{"formula": "HfZrSe2S2", "sg": "P3m1", "xc": "DD-r²SCANH with spin-orbit coupling", "DD-r2SCANH minimum direct gap minus fundamental gap [eV]": 0.65}
{"formula": "Ba2BiSbO6", "sg": "R-3", "xc": "DD-r²SCANH with spin-orbit coupling", "DD-r2SCANH minimum direct gap minus fundamental gap [eV]": 1.12}
{"formula": "ScAlSi2O7", "sg": "C2", "xc": "DD-r²SCANH", "DD-r2SCANH minimum direct gap minus fundamental gap [eV]": 0.06}
{"formula": "MgHPO4", "sg": "P21", "xc": "DD-r²SCANH", "DD-r2SCANH minimum direct gap minus fundamental gap [eV]": 0.06}